First-principles data

Within DFT-r2SCAN, interstitial O paired with Zn substituting for Cu in copper (space group No. 225) (108-site supercell, 3.16 Å apart, sharing 3 host neighbours, O beside 6 Cu) is found to have a shortest O-Cu interatomic distance of 1.96 angstrom.